DFT results

r2SCAN+rVV10 gives Na adatom on freestanding pristine 1H-MoS₂ monolayer, biaxially stretched by 4% (remark: this method missed its lab check) a binding energy (at its deepest site, against the free atom, positive if bound) of 2.13 eV, an energy relative to the free atom (at the transition state for passing through) of 3.48 eV, an energy relative to bulk Na (at its deepest site) of -1.00 eV and an energy relative to bulk Na (at the transition state for passing through) of 4.62 eV.
rev-vdW-DF2 on r2SCAN+rVV10 geometries gives Ni adatom on free-standing 1H-MoSe₂ monolayer with a Mo monovacancy (remark: the same calculation in r2SCAN+rVV10 missed its lab check) a binding energy (at its deepest site, against the free atom, positive if bound) of 7.04 eV, an energy relative to the free atom (at the transition state for passing through) of -6.88 eV, an energy relative to an adatom on the pristine sheet (at its deepest site) of -4.03 eV and an energy relative to an adatom on the pristine sheet (at the transition state for passing through) of -3.87 eV.
PBEsol on rescaled r2SCAN geometries predicts that the Ti-S pair (Ti on Cu's site and S on Cu's site) in Cu (space group Fm-3m) (108-site supercell, 3.35 Å apart, on lattice sites 3.57 Å apart, sharing 4 host neighbours) (remark: the same calculation in r2SCAN missed its lab check on indium's pairs in Cu and Ag) has a binding energy (positive if they attract) of -0.131 eV.
HSE06+rVV10 on r2SCAN+rVV10 geometries gives one Fe atom on free-standing monolayer h-BN with a 21.8° tilt boundary of pentagons and heptagons, with N-N bonds (remark: the same calculation in r2SCAN+rVV10 missed its lab check) a binding energy (at its deepest site, against the free atom, positive if bound) of 0.76 eV, an energy relative to the free atom (at the transition state for passing through) of 0.96 eV, an energy relative to an adatom on the pristine sheet (at its deepest site) of -0.77 eV and an energy relative to an adatom on the pristine sheet (at the transition state for passing through) of 0.95 eV.
PBEsol on rescaled r2SCAN geometries predicts that the Cu_Al-H_i pair in cubic Al (space group Fm-3m) (108-site supercell, 1.80 Å apart, sharing no host neighbours, H beside 3 Al) (remark: not checked against measurements; takes r2SCAN's k-mesh correction, which is too large for this functional) has a binding energy (positive if they attract) of 0.070 eV.
RPBE on r2SCAN+rVV10 geometries gives single Na atom on a pristine 2D GaSe sheet, one monolayer thick and freestanding (remark: the same calculation in r2SCAN+rVV10 missed its lab check; may not be converged) a binding energy (at its deepest site, against the free atom, positive if bound) of 0.50 eV and an energy relative to the free atom (at the transition state for passing through) of 1.21 eV.
r2SCAN+rVV10 predicts that single Ru adatom on suspended graphene with a 555-777 divacancy (3 pentagons, 3 heptagons) (remark: this method missed its lab check) has a binding energy (at its deepest site, against the free atom, positive if bound) of 2.93 eV, an energy relative to the free atom (at the transition state for passing through) of 0.11 eV, an energy relative to bulk Ru (at its deepest site) of 3.74 eV, an energy relative to bulk Ru (at the transition state for passing through) of 6.79 eV, an energy relative to an adatom on the pristine sheet (at its deepest site) of -1.49 eV and an energy relative to an adatom on the pristine sheet (at the transition state for passing through) of 1.55 eV.
HSE06+rVV10 on r2SCAN+rVV10 geometries predicts that Ag adatom on free-standing 1H-WS₂ monolayer with a W monovacancy (remark: the same calculation in r2SCAN+rVV10 missed its lab check) has a binding energy (at its deepest site, against the free atom, positive if bound) of 3.54 eV, an energy relative to the free atom (at the transition state for passing through) of -3.53 eV, an energy relative to an adatom on the pristine sheet (at its deepest site) of -2.97 eV and an energy relative to an adatom on the pristine sheet (at the transition state for passing through) of -2.96 eV.